## RbLiY2Ge2S6 in P21/m, #11
r2SCAN+rVV10 results
shear modulus G: 15 GPa
modulus of elasticity: 38 GPa

## Ba21OSe6S8F12 in P-31m, #162
r²SCAN results
shear modulus G: 24 GPa